Compound; Space group; Theory; Average electron effective mass [m₀]
SnLiAsF₆; P3; r²SCAN+rVV10; 1.30
TaK₃TeSe₃; R3m; r²SCAN+rVV10; 1.30
RaNi3V2O8(OH)2; R-3m; r²SCAN+U; 11.00
K₃O₃N; I4cm; r2SCAN; 16.00
TiCa₂GeO₆; P4/mmm; r2SCAN; 1.80
C₁₂H₂₀O₂; P2₁; r²SCAN+rVV10; 5.60
Ra2AmSbO6; R-3m; r2SCAN; 2.70
ZrCuTlSe₂S; Cmcm; r2SCAN; 0.63
Zn₂Rb₂Te₂S; C2/m; r²SCAN+rVV10; 0.36
Gd₃La₁₃O₂₄; P1; r2SCAN; 0.74
BeMg₂Cl₆; C2/c; r²SCAN+rVV10; 0.46
Na2AgPSe4; I-4; r²SCAN+rVV10; 1.00
TlBeGaCl4; P21/m; r²SCAN+rVV10; 0.62
C₁₄H₁₂N₄O₅; P-1; r²SCAN+rVV10; 34.00
MgCaS₂; R-3m; r2SCAN; 0.46
Hf₂Sc₂O₇; C2/m; r2SCAN; 1.80
Cu₂B₂Se₃S; C2; r2SCAN; 0.45
TaTlFr₂O₄; Imm2; r²SCAN+rVV10; 0.89
GaBi₂CaO₆; R3; r2SCAN; 1.80
LiSr₂BeB₃O₈; P2₁/c; r2SCAN; 0.57
PbO (lead(II) oxide); P6₃mc; r²SCAN+rVV10; 0.55
NpAuCsTe₃; Cmcm; r²SCAN+rVV10; 4.70
Mg₂La₃Sb₃O₁₄; R-3m; r2SCAN; 0.44
Ga2Te2S; Cc; r²SCAN+rVV10; 0.46